When hexagonal MoAl5 (space group P6_322) is calculated with DFT-r2SCAN, the enthalpy of formation is -0.3 eV per atom.
When cubic TiRhAgSn (space group F-43m) is calculated with DFT-PBEsol, the enthalpy of formation is -0.4 eV per atom.
When trigonal Nb2Co8NiTa (space group P3m1) is calculated with DFT-r2SCAN (remark: doubtful: it includes the strain energy of another functional's geometry), the enthalpy of formation is 0.0 eV per atom.
When rhombohedral Rb2Au6SnGe (space group R3m) is calculated with DFT-r2SCAN, the enthalpy of formation is -0.3 eV per atom.
We ran DFT-PBEsol on cubic Y3AlN (space group Pm-3m) and found that its enthalpy of formation is -1.0 eV per atom.
When orthorhombic GeSb (space group Pmna) is calculated with DFT-HSE06, the enthalpy of formation is 0.3 eV per atom.
When monoclinic Ag2In5 (space group C2/m) is calculated with PET-OMat-S (machine-learned potential), the enthalpy of formation is 0.0 eV per atom.
When orthorhombic MgCdH4F8 (space group F222) is calculated with DFT (LDA) (remark: doubtful: it includes the strain energy of another functional's geometry), the enthalpy of formation is -2.6 eV per atom.
When trigonal TiMoS2Te2 (space group P3m1) is calculated with RPA@r²SCAN, the enthalpy of formation is -0.8 eV per atom.
When trigonal CuSiF6 (space group P-31c) is calculated with DFT-PBEsol, the enthalpy of formation is -2.5 eV per atom.
When hexagonal NbAuAl (space group P6_3/mmc) is calculated with DFT-PBEsol, the enthalpy of formation is -0.3 eV per atom.
When tetragonal NiGa2 (space group P4/mmm) is calculated with optB88-vdW, the enthalpy of formation is -0.2 eV per atom.
We ran DFT-PBEsol on orthorhombic AlNbRu2Co2 (space group Imm2) and found that its enthalpy of formation is -0.1 eV per atom.
When trigonal Pt3SeS3Te2 (space group P3m1) is calculated with DFT (LDA) (remark: doubtful: it includes the strain energy of another functional's geometry), the enthalpy of formation is -0.4 eV per atom.
We ran DFT-PBEsol on Au2Pd4Sn3 (space group P-1) and found that its enthalpy of formation is -0.3 eV per atom.
When orthorhombic RuCu6Pd2 (space group Immm) is calculated with DFT-r2SCAN (remark: doubtful), the enthalpy of formation is 0.0 eV per atom.
We ran DFT-r2SCAN on tetragonal TaNi4 (space group I4/m) and found that its enthalpy of formation is -0.2 eV per atom.
We ran DFT-PBEsol on MgSc5Mn3Ni3 (space group Imm2) and found that its enthalpy of formation is -0.1 eV per atom.
When MgGe2Sn2O5 (space group Cm) is calculated with DFT-HSE06 (remark: doubtful: it includes the strain energy of another functional's geometry), the enthalpy of formation is -1.4 eV per atom.
We ran vdW-DF-cx on tetragonal MnCo2Al3 (space group P4/mmm) (remark: doubtful: it includes the strain energy of another functional's geometry) and found that its enthalpy of formation is -0.5 eV per atom.
When trigonal TaWN2 (space group P-3m1) is calculated with DFT-r2SCAN, the enthalpy of formation is -0.7 eV per atom.
We ran PET-OMat-S (machine-learned potential) on monoclinic Nb2Zr2Se7Te (space group Pm) (remark: doubtful: it includes the strain energy of another functional's geometry) and found that its enthalpy of formation is -1.0 eV per atom.
We ran DFT-HSE06 on tetragonal CaCo2P2 (space group I4/mmm) (remark: doubtful: it includes the strain energy of another functional's geometry) and found that its enthalpy of formation is -0.7 eV per atom.
When Ba2BiBr (space group R-3m) is calculated with PBEsol+D3(BJ) (remark: doubtful: it relaxed to a cell whose proportions differ from the given one's by over 8%), the enthalpy of formation is -1.7 eV per atom.